Crystal & System & Theory & Remark & Result \\
\hline
amorphous SiO2 with 4.1 OH per nm² & reaction O-[C3H9Si]* + Hf(OiPr)4 → O-Hf(OiPr)3* + [C3H9Si]OiPr (Hf(OiPr)4 = tetraisopropoxohafnium) at a full inhibitor layer of (dimethylamino)trimethylsilane (bound by SiMe3(NMe2) + H* → SiC3H9* + C2H7N; 2.8 per nm²), less one molecule per cell,, 1.45 nm² cell, gas at 10 Pa & transition-state theory on optB88-vdW//r²SCAN+rVV10 & not checked against measurements; crowded by its periodic images; from a constrained structure, not a true saddle; one patch of a glass that a learned potential made; the slab has a lower form; the top may be a constrained point on the way into the layer; with estimated vibrations & log10 of the rate constant of the reaction from the adsorbed state in s⁻¹ (250 °C) 4.6 \\
Sn-substituted HfO₂ in the antipolar orthorhombic Pbca structure (6.25% of cation sites) with uncompensated vacancies on 3.12% of the O sublattice & zero pressure, one Hf₃₀Sn₂O₆₂ SQS & r2SCAN & not checked against measurements & energy relative to the polar Pca21 phase -10.2 meV per formula unit \\
HfF₄(100) slab & reaction Hf(HCOO)* + F* + HCOOH(g) → Hf(HCOO)2* + HF(g) at a top Hf atom (originally bonded to 6 F), surface unit cell of 1.52 nm² & rev-vdW-DF2//r²SCAN+rVV10 & not checked against measurements & reaction energy of the ligand's uptake -0.14 eV \\
the Σ17 (223)[1-10] symmetric tilt grain boundary in rock-salt ZrN & - & RPBE & not checked against measurements & grain boundary energy 1.851 J/m² \\
gas-phase DEA reaction GaHI₂ + e⁻ → GaI₂⁻ + H & - & ωB97M-V//ωB97X-D3(BJ) & not checked against measurements & thermochemical threshold energy at 0 K -0.18 eV \\
hexagonal gallium nitride & gallium-site boron paired with interstitial nitrogen, net charge 0, electron spin 1/2, roughly Cs local symmetry & HSE06 & - & net spin on all the B atoms 0.00 electrons; net spin on all the Ga atoms 0.05 electrons; net spin on all the N atoms 0.95 electrons \\
0.25 ML O(hcp)/Ru(0001)-(2×2) & surface O atom (bonded to 2 Ru, and to Hf of the adsorbate; 0.5 Å above the adsorbate-free surface's top heavy atom) beside intact adsorbed HfI4, 0.99 nm⁻² coverage & r²SCAN on r²SCAN+rVV10 geometries & partly dissociated, with a bond stretched by over 18%; a bond of the surface opens & Bader charge of O (ground state) -1.05 e; Bader charge of O (with the core hole, counting its charge) -0.72 e \\
Si adatom layer on the Al-terminated (001) face of the θ phase, CuAl₂ & 1.46 nm² surface supercell & rev-vdW-DF2 & the surface itself rearranges & work function (10.9 per nm²) 4.69 eV; mean Bader charge per adsorbate (10.9 per nm²) -0.59 e \\
(338)[11̄0] symmetric tilt GB in C11b-structure WSi₂ & - & r2SCAN & not checked against measurements; a lower structure may exist & grain boundary energy 2.342 J/m²; excess volume per area 0.40 Å \\
amorphous HfO2 with 6.7 OH per nm² & reaction MoCl5 → MoCl4* + Cl*, 1.19 nm² cell & ωB97M-V//r²SCAN+rVV10 & r2SCAN+rVV10 missed its lab check on barriers; includes a rearrangement of the surface; one patch of a glass that a learned potential made; other bonds change too & activation barrier (from the adsorbed state) 0.38 eV \\
the gas-phase dissociative ionization e⁻ + SeMe(SMe) → SeMe⁺ + SMe + 2 e⁻ & - & PBE0-D3(BJ)//ωB97X-D3(BJ) & not checked against measurements & thermochemical threshold energy at 0 K 11.20 eV \\
amorphous HfO2 between Ti3AlC(001) electrodes & model's 16 C atoms bonded to six Ti in the electrode in a stack & PBEsol on r²SCAN geometries & atoms' shifts narrowly missed their lab check; one small model of the interface; the stack's own moments are left out & mean initial-state C 1s binding-energy shift (relative to the mean line inside the electrode) 0.00 eV; lowest initial-state C 1s binding-energy shift (relative to the mean line inside the electrode) -0.06 eV; highest initial-state C 1s binding-energy shift (relative to the mean line inside the electrode) 0.06 eV \\
gaseous MoF4Cl2⁺ & doublet, cation of: dichlorotetrafluoromolybdenum & ωB97X-D3(BJ) & - & Mo-F distance (center to ligand) 1.792 Å; shortest Mo-Cl distance (center to ligand) 2.128 Å; longest Mo-Cl distance (center to ligand) 2.779 Å; Cl-Mo-Cl angle 180 degrees; smallest Cl-Mo-F angle 77 degrees; largest Cl-Mo-F angle 103 degrees \\
amorphous oxide of In and Zn in the atomic ratio 1:2 & O atom (bonded to 2 In and 2 Zn at 1.91 to 2.36 Å), melt-quench model no. 1, without defects & HSE06 on r²SCAN geometries & such values missed their lab check; a learned potential made the glass & quadrupole coupling C_Q of ¹⁷O 2.37 MHz \\
AlMe3 adsorbed on bare GaP(110) & coverage 0.80 per nm², intact & ωB97M-V//r²SCAN+rVV10 & the same calculation in r2SCAN+rVV10 missed its lab check & adsorption energy (against half a free Al2Me6 molecule) -0.89 eV \\
clean molybdenum (110) surface & reaction [C4H10N]* + MoCl5 → Cl* + [C4H10N]MoCl4 at a full inhibitor layer of butylamine (bound by BuNH2 → C4H10N* + ½ H2; 5.9 per nm²), lateral cell area 1.54 nm², under 10 Pa of gas & transition-state theory on r²SCAN+rVV10 & not checked against measurements; each molecule is taken to wait as the bound ion; with estimated vibrations & Arrhenius activation energy of desorption of the gaseous product (400 °C) 1.39 eV; log10 of the prefactor of desorption of the gaseous product in s⁻¹ (400 °C) 19.8; log10 of the rate constant of desorption of the gaseous product in s⁻¹ (400 °C) 9.4 \\
vapor-phase oxidative addition (OA) step NiCl₂ + Si₂H₆ → Ni(SiH₃)₂Cl₂ & - & ωB97X-D3(BJ) & spin-contaminated & transition-state entropy at 298 K and 1 bar (relative to the separated reactants, singlet path) -161.5 J/(mol K); zero-point contribution to the transition-state enthalpy (relative to the separated reactants, singlet path) 3.7 kJ/mol \\
e + RuF₃(OH) → OH + RuF₃+ + 2e (dissociative ionization, gas phase) & - & ωB97M-V//ωB97X-D3(BJ) & not checked against measurements; a ground state's spin is unsure & thermochemical threshold energy at 0 K 13.24 eV \\
otherwise hydrogen-covered silicon (110) surface & reaction Ge2H5* → GeH* + GeH4(g) (elimination from an adsorbed fragment; the group's GeH3 leaves with one of its own H atoms) at two bonded surface atoms (Si-Ge2H5 and Si-H), surface cell area 1.25 nm² & ωB97M-V//r²SCAN+rVV10 with a CCSD(T) cluster correction & not checked against measurements & activation barrier 1.69 eV; reverse barrier (from the adsorbed products) 0.24 eV; overall barrier (largest rise from any state to a later one, desorption included) 1.83 eV \\
Pd4/Cu(100) & lowest-lying isomer found, unreacted with the support & r²SCAN+rVV10 & this method missed its lab check; a larger cell may hold a lower, longer shape; this method wrongly makes the bulk metal magnetic & energy per atom relative to the bulk metal 0.21 eV \\
gas-phase reaction GeH3(NMe2) → GeH2 + HNMe2 & - & PBE0-D3(BJ) & not checked against measurements & reaction enthalpy at 298 K 153.5 kJ/mol; reaction entropy at 298 K and 1 bar 156 J/(mol K) \\
otherwise clean AlN(10-10) & reaction In(CH3)3(g) + NH2* → NH(In(CH3)2)* + CH4(g) (exchange with a surface group; the two bonds swap partners) at a surface Al atom, a neighbouring N bears H, 1.23 nm² cell & RPBE//r²SCAN+rVV10 & not checked against measurements; the reference surface relaxed to a lower form; the surface rearranged as it relaxed & activation barrier (from the adsorbed state) 1.67 eV; transition-state energy (relative to the separated reactants) 0.77 eV \\
gas-phase dissociation Et2S → CH3CH2SCH2CH2 + H & parent molecule: diethyl sulfide & ωB97M-V//ωB97X-D3(BJ) & not checked against measurements & bond dissociation energy at 0 K 4.25 eV \\
S-doped InAs (F-43m, 5.6×10²⁰ cm⁻³, 3.12% of As sites substituted) & without spin-orbit coupling, r2SCAN+rVV10 cell size and shape kept as before doping, periodically spaced neutral dopants & r2SCAN & not checked against measurements; the sampled k-points may miss some valleys & Fermi level above the conduction band edge 1.332 eV \\